Task: estimate the r2SCAN result for Al4Au3PdSr2 (P-4m2).
Answer: 4d orbital population per Pd atom (occupied states) 9.4, band center ε_4d − E_F of occupied Pd states -3.40 eV, 5d orbital population per Au atom (occupied states) 9.6, band center ε_5d − E_F of occupied Au states -5.43 eV, 3p orbital population per Al atom (occupied states) 2.4 and band center ε_3p − E_F of occupied Al states -2.93 eV

Q: What does r2SCAN give for Ir2SnP (P21/c)?
A: The 3p orbital population per P atom (occupied states) is 3.3 and the band center ε_3p − E_F of occupied P states is -6.01 eV.